Simulation summary

GaAs (space group F-43m) doped with 3.4×10²⁰ cm⁻³ B occupying 1.56% of the Ga sublattice, ordered array of charge-neutral dopants, undoped r2SCAN cell parameters, dopant point group -43m | r2SCAN (remark: not checked against measurements) | mean NN distance d_NN of B: 2.180 Å | distance of B from the ideal lattice position: 0.00 Å | mean bond distance between the atom to be replaced and its first neighbours in the perfect host crystal: 2.454 Å